In_Si near the a-SiO2/a-InGaZnO4 interface (0.3 Å into the amorphous SiO2 from interface 2, at a site bonded to 4 O, Fermi level at the VBM of amorphous InGaZnO4, against tetragonal In and Si) was studied in HSE06 (remark: one site in one model; a hybrid's energy for a metal is a doubtful reference; not checked against measurements), where its E_f (q = +1) equals 6.00 eV, its E_f (q = 0) equals 6.45 eV and its E_f (q = -1) equals 7.29 eV.

titanium-doped Hf0.75Zr0.25O2 in the polar Pca2_1 phase, Ti on 6.25% of cation sites (fully relaxed, one Hf23Zr7Ti2O64 SQS, uniform shift-across (SA) switching path through Pbcm, O passing through the cation planes) was studied in HSE06 on r²SCAN+rVV10 geometries (remark: not checked against measurements), where its energy barrier for polarization reversal equals 173.8 meV per formula unit.

A P-for-Si substitution adjacent to a C-on-Si antisite defect (P_Si–C_Si) in 4H-SiC (both on k sites of Si, spin moment 1 μB in charge state 0 and 0 μB in charge state -1) was studied in r2SCAN (remark: one charge is never the lowest (negative U); this method missed its lab check), where its acceptor level (-/0) above Ev equals 2.57 eV and its acceptor level (-/0) below Ec equals 0.03 eV.

Within transition-state theory with Eckart tunneling on ωB97M-V//ωB97X-D3(BJ), the gas-phase abstraction Mo((CH3)3CN)2Cl2 + CH3 → Mo(CH3C(CH2)(CH3)N)((CH3)3CN)Cl2 + CH4 (remark: not checked against measurements) is found to have a log₁₀ of the rate coefficient in cm³ molecule⁻¹ s⁻¹ at 100 °C in the high-pressure limit of -19.4, a log₁₀ of the rate coefficient in cm³ molecule⁻¹ s⁻¹ at 200 °C in the high-pressure limit of -18.3, a log₁₀ of the rate coefficient in cm³ molecule⁻¹ s⁻¹ at 300 °C in the high-pressure limit of -17.4 and a log₁₀ of the rate coefficient in cm³ molecule⁻¹ s⁻¹ at 400 °C in the high-pressure limit of -16.8.

The band of the bend of SiH bonded to four Mo (the lower in wavenumber of 2 such; one mode per cell) at the reacting site after the step SiH3* → SiH2* + H* (earlier: SiH4 dissociates at its bond to H) on clean Mo(110) (1.1 nm² per periodic cell) was studied in rev-vdW-DF2 (remark: such values missed their lab check in r2SCAN+rVV10; the product may have lower forms), where its harmonic wavenumber equals 436 1/cm.

A Si atom (bonded to 3 Cl and Si) of intact adsorbed Si2Cl6 on a-HfO2 (6.7 OH/nm²) (adsorbed at a surface density of 0.84 × 10¹⁴ per cm²) was studied in r²SCAN ΔSCF on r²SCAN+rVV10 geometries (remark: its lab check passed, but had no case like this; one small patch, and a learned potential made the glass; at best metastable, as a reacted form is lower), where its Si 2p3/2 binding energy (referenced to the vacuum level of the adsorbate-free surface, calibrated to one measured line) equals 106.48 eV.

Within harmonic transition-state theory on RPBE//rev-vdW-DF2, CH3OH* → CH3O* + H* on Ru(0001) precovered with 2.0 CH2CHCHCH2/nm² (slab cell with a surface area of 1.02 nm²) (remark: the reactant is unbound in this method, so this means little) is found to have a base-10 logarithm of the forward reaction rate constant in s⁻¹ at 200 °C of 7.5, a base-10 logarithm of the forward reaction rate constant in s⁻¹ at 300 °C of 8.4 and a base-10 logarithm of the forward reaction rate constant in s⁻¹ at 400 °C of 9.1.

Within r²SCAN+rVV10, a Zn-for-Al substitution (Zn_Al) in ordered AlSb0.5As0.5 (P-4m2, tetragonal) (alloy with an ordered atomic arrangement) is found to have an unpaired electron number in the q = 0 state of 1, an unpaired electron number in the q = -1 state of 0.0 and a local magnetic moment on the Zn atom in charge state 0, within its PAW sphere of 0.04 μ_B.

The O atom (of those within 4 Å) whose 1s level changes most at an O vacancy (charge 0) in amorphous oxide with a metal composition of In:Ga:Zn = 2:3:1 was studied in r2SCAN (remark: such values missed their lab check; a learned potential made the glass; some sites may ionize in a larger cell; some sites include a lasting rearrangement of the glass), where its 3-site mean of the magnitude of C_Q = eQV_zz/h for O-17 bound to 3 In and 1 Zn equals 2.56 MHz, its 5-site mean of the magnitude of C_Q = eQV_zz/h for O-17 bound to 1 In and 2 Ga equals 5.10 MHz and its ¹⁷O NQCC magnitude abs(C_Q), averaged over the 4 sites where it is bonded to 1 In, 1 Ga and 1 Zn equals 4.06 MHz.

Within DD-PBE0 on HSE06 geometries, a Mg-for-Ga substitution adjacent to an In-for-Ga substitution (Mg_Ga–In_Ga) in monoclinic Ga2O3 (charge +1, spin 1, on the Ga site with 6 O at a mean 2.00 Å and the Ga site with 6 O at a mean 2.00 Å, about C1 symmetry, nucleus: Mg with 6 O at 1.96 to 2.15 Å, part of the defect, 2.15 Å from the atom with the most spin) is found to have a ²⁵Mg NQCC of -10.0 MHz and a spin density integrated over the atom's Voronoi cell of -0.007 electrons.

Within PBE0-D3(BJ) on r²SCAN+rVV10 geometries, the reaction Si-O + NH3 → Si-NH2 + H-O of one molecule with one Si-O bond in CaMgSi2O6 in the amorphous state (for the bond that gave the lowest TS in the search) (remark: barely checked against measurements; a learned potential made the glass; probably about 0.2 eV too low, to judge by coupled cluster on molecules; the search is unsure in glasses with a metal; includes the molecule's move from another atom, where it may react more easily) is found to have a reaction barrier measured from the molecule's most stable state beside the bond of 0.66 eV.

Within HSE06 on r²SCAN geometries, an O atom (bonded to 1 In and 2 Ga; 3.12 Å from the defect) at an O vacancy holding one H (charge -1; as H on metal; the missing O was bonded to 1 In, 1 Ga and 1 Zn; nearest metals In at 1.6 Å, Zn at 1.9 Å, Ga at 2.1 Å, Ga at 3.1 Å and Ga at 3.3 Å) in amorphous In-Ga-Zn oxide (In:Ga:Zn = 1:2:1) (remark: such values missed their lab check; a learned potential made the glass; it may ionize in a larger cell; metals trap two of the electrons, and in HSE06 such forms are almost never as stable as charge +1; includes a lasting rearrangement of the glass) is found to have a NQCC C_Q for ¹⁷O of 5.36 MHz.

Ce on Ge's site in GeSi3 (P-4m2) (an ordered alloy) was studied in r²SCAN with HSE06 band edges (remark: a charge may not be stable; such peaks were too low in GaN; this method missed its lab check on levels), where its photoluminescence peak energy for radiative recombination of a valence-band hole with the defect in charge state 0 equals 0.28 eV.

Within rev-vdW-DF2, interstitial H in the subsurface of Al-terminated Al3Ta(110) (H: 1.4 at./nm², strongest-binding site 2.15–5 Å deep) is found to have a maximum relaxation distance of any host atom of 0.12 Å and a host-lattice strain energy of 0.18 eV.

Within PBEsol, Cl diffusion along the coincidence interface of Cu(111) with N-terminated wurtzite AlN(000-1) (domain-matched at 13:9 surface unit cells, 13.9° twist, AlN carrying strains of -2.2% and -2.2%) (remark: the same calculation in r2SCAN missed its lab check; an idealized interface; the cell's two interfaces act on each other across the thin layer) is found to have a [-101] diffusion activation energy, migration plus any defect formation of 0.80 eV, a [1-21] diffusion activation energy, migration plus any defect formation of 0.80 eV, a minimum activation energy over directions, referenced to bulk diffusion of -0.79 eV and a minimum Qgb plus segregation energy, relative to lattice diffusion of -2.39 eV.

A vacant Al site (Va_Al) in theta-Al2O3 (C2/m, monoclinic) (on Al bonded to 4 O at 1.77 Å on average, magnetization 3 μB per cell at charge +2 and 2 μB per cell at charge +1) was studied in HISS (remark: the same atoms are lower as another defect; the spin is unsure; such barriers missed their lab check, and real ones can be far lower), where its classical h⁺ capture barrier (CCD curve crossing, q_initial = +1) equals 0.17 eV.